Computed values

[HSE06@PBE] K2PdCl6 (Fm-3m), (111) surface, 17.2 Å film: theoretical energy band gap = 2.46 eV
[WC] BP, (110) film, about 10 Å thick, with As for the outermost P: theoretical energy band gap = 0.43 eV